H-terminated Ge(110) (one H per surface Ge atom), etch step (*Ge)(*GeH)2GeH + NH3(g) → (*GeH)2GeH(NH2) + *GeH (NH3 breaking the Ge-Ge back bond), 1.36 nm² cell
functional: r²SCAN+rVV10
ZPE correction to the activation energy from the adsorbed state: -0.10 eV
zero-point energy correction to the TS energy with respect to the isolated reactants: -0.07 eV
ZPE correction to the reactant adsorption energy: 0.03 eV
change in zero-point energy from the separated reactants to the product: -0.05 eV

α-cristobalite SiO2(101) with 4.9 Cl per nm², etch step (*O)2SiCl2 + HCl(g) + H2O(g) → (*O)SiCl3 + *OH + H2O(g) (HCl breaking the Si-O back bond, with H2O as the proton's relay; once the site has reacted with 1 HCl), 1.63 nm² cell
functional: r²SCAN+rVV10
ZPE correction to the activation energy from the adsorbed state: 0.06 eV
zero-point energy correction to the TS energy with respect to the isolated reactants: 0.18 eV
zero-point vibrational energy (ZPVE) correction to the coadsorption energy of the two unreacted molecules: 0.12 eV
zero-point contribution to ΔE_rxn from separated reactants to separated products: 0.12 eV